Computed values

crystal & system & functional & remark & result \\
\hline
amorphous InGaZnO4 surface carrying 6.9 × 10¹⁴ OH/cm² & band of the bend of OH bonded to Ga (one mode per cell) at the reacting site after the step O-H* + Si(OEt)4 → O-Si(OEt)3* + EtOH, 1.2 nm² cell & GGA-PBEsol & not checked against measurements; one small patch, and a learned potential made the glass; the product may have lower forms; rough, from few k-points & infrared intensity (per cell, summed over both in-plane directions) 1.5 km/mol \\
ZnSe:Li (F-43m, N_Li = 6.9×10²⁰ cm⁻³, 3.12% of Zn sites) & periodic array of neutral dopants, at the undoped r2SCAN lattice, no spin-orbit coupling & r²SCAN & not checked against measurements & Fermi level below the valence band edge (undoped host with as many holes in jellium) 0.143 eV \\